DFT results

ordered In<sub>0.75</sub>Ga<sub>0.25</sub>Sb (P-43m, cubic) by PBEsol => hardness (Vickers, empirical estimate) 3.348 GPa, polycrystalline longitudinal sound velocity 3.620 km s⁻¹, polycrystalline transverse sound velocity 1.979 km s⁻¹, Debye temperature Θ<sub>D</sub> from the average sound velocity 204.8 K
In<sub>2</sub>AlGa<sub>2</sub>P<sub>4</sub>As (Cm, monoclinic) by PBEsol => hardness (Vickers, empirical estimate) 6.083 GPa, polycrystalline longitudinal sound velocity 5.412 km s⁻¹, polycrystalline transverse sound velocity 3.037 km s⁻¹, Debye temperature Θ<sub>D</sub> from the average sound velocity 355.8 K
Al2B4As3PSb2 (Cm) by PBEsol => hardness (Vickers, empirical estimate) 10.46 GPa, polycrystalline longitudinal sound velocity 6.394 km s⁻¹, polycrystalline transverse sound velocity 3.852 km s⁻¹, Debye temperature Θ<sub>D</sub> from the average sound velocity 486.8 K
InAl<sub>2</sub>GaSb<sub>4</sub> (I-4, tetragonal) by LDA => hardness (Vickers, empirical estimate) 4.416 GPa, polycrystalline longitudinal sound velocity 4.291 km s⁻¹, polycrystalline transverse sound velocity 2.401 km s⁻¹, Debye temperature Θ<sub>D</sub> from the average sound velocity 257.0 K
AlGa<sub>3</sub>P<sub>2</sub>Sb<sub>2</sub> (C2, monoclinic) by PBEsol => hardness (Vickers, empirical estimate) 5.958 GPa, polycrystalline longitudinal sound velocity 5.049 km s⁻¹, polycrystalline transverse sound velocity 2.904 km s⁻¹, Debye temperature Θ<sub>D</sub> from the average sound velocity 332.7 K
Al4P3N (P-43m) by PBEsol => hardness (Vickers, empirical estimate) 8.245 GPa, polycrystalline longitudinal sound velocity 8.299 km s⁻¹, polycrystalline transverse sound velocity 4.611 km s⁻¹, Debye temperature Θ<sub>D</sub> from the average sound velocity 590.4 K
InAl<sub>3</sub>AsPSb<sub>2</sub> (Cm, monoclinic) by PBEsol => hardness (Vickers, empirical estimate) 4.497 GPa, polycrystalline longitudinal sound velocity 4.815 km s⁻¹, polycrystalline transverse sound velocity 2.633 km s⁻¹, Debye temperature Θ<sub>D</sub> from the average sound velocity 293.8 K
B<sub>4</sub>As<sub>3</sub>P (P-43m, cubic) by PBEsol => hardness (Vickers, empirical estimate) 20.45 GPa, polycrystalline longitudinal sound velocity 8.319 km s⁻¹, polycrystalline transverse sound velocity 5.342 km s⁻¹, Debye temperature Θ<sub>D</sub> from the average sound velocity 741.3 K
B<sub>8</sub>As<sub>7</sub>P (P3m1, trigonal) by PBEsol => hardness (Vickers, empirical estimate) 20.13 GPa, polycrystalline longitudinal sound velocity 8.034 km s⁻¹, polycrystalline transverse sound velocity 5.166 km s⁻¹, Debye temperature Θ<sub>D</sub> from the average sound velocity 712.1 K
Ga<sub>2</sub>AlAs<sub>2</sub>P (Cm, monoclinic) by PBEsol => hardness (Vickers, empirical estimate) 6.565 GPa, polycrystalline longitudinal sound velocity 5.495 km s⁻¹, polycrystalline transverse sound velocity 3.143 km s⁻¹, Debye temperature Θ<sub>D</sub> from the average sound velocity 372.0 K
cubic gallium antimonide by PET-OMAD-S (machine-learned potential) => hardness (Vickers, empirical estimate) 3.973 GPa, polycrystalline longitudinal sound velocity 3.861 km s⁻¹, polycrystalline transverse sound velocity 2.172 km s⁻¹, Debye temperature Θ<sub>D</sub> from the average sound velocity 235.5 K; vs expt.: Knoop hardness 450 kgf/mm² (25 g load, orientation-dependent), longitudinal speed of sound 4.26 km/s (298 K), transverse speed of sound 2.52 km/s, Debye temperature 266 K
Al4Si4AsP3 (Cm) by PBEsol => hardness (Vickers, empirical estimate) 7.312 GPa, polycrystalline longitudinal sound velocity 7.607 km s⁻¹, polycrystalline transverse sound velocity 4.330 km s⁻¹, Debye temperature Θ<sub>D</sub> from the average sound velocity 521.1 K